Calculated properties

| Crystal | Method | Remark | Energy of adsorption from the free atom (negative for stable adsorption) [eV] |
|---|---|---|---|
| a single Bi adatom on Ru(0001) | RPBE | the same calculation in r2SCAN+rVV10 missed its lab check on metal adatoms | -3.604 |
| a single Al adatom on Re(0001) | RPBE | the same calculation in r2SCAN+rVV10 missed its lab check on metal adatoms | -3.505 |
| a single Ru adatom on Au(111) under 3% of biaxial compression | PBEsol | the same calculation in r2SCAN+rVV10 missed its lab check on metal adatoms | -3.592 |
| single Re_ad on Si(111) with all top-layer Si atoms singly F-terminated | rev-vdW-DF2 | the same calculation in r2SCAN+rVV10 missed its lab check on metal adatoms; the adatom is metastable, as it's lower once it enters or rearranges the surface; an idealized termination | -4.079 |